When the initial uptake of bis(cyclopentadienyl)cobalt after the inhibitor acetic acid (100 Pa; a layer with a one-molecule gap in each cell wherever it stays) on clean Cu(111) compared with amorphous SiO$_{2}$ with an OH density of 4.1 nm⁻² (gas-phase precursor at a pressure of 10 Pa) is calculated with transition-state theory on r2SCAN+rVV10 (no better than guessing on published processes) (remark: this method missed its lab check on sticking probabilities; first steps on ideal surfaces, not a film's selectivity; one patch of a glass that a learned potential made; the slab has a lower form; this approach missed its lab check on selectivity; uptake on Cu(111) is rough), the log10 uptake rate on Cu(111) minus log10 uptake rate on SiO$_{2}$ at 150 °C is -1.1 and the log10 uptake rate on Cu(111) minus log10 uptake rate on SiO$_{2}$ at 250 °C is -1.0.